| Formula | Space group | Theory | E_form [eV/atom] |
|---|---|---|---|
| BaYAg₄ | F-43m | r2SCAN | -0.08 |
| TlAs₂ | P6/mmm | PBEsol | 0.25 |